Calculated properties

With MACE-MPA-0 (machine-learned potential), we obtain for the (1 0 0) facet of Zn2AlNO2 [Cmc2_1] (t_film = 9.5 Å) a surface energy of 0.83 J/m².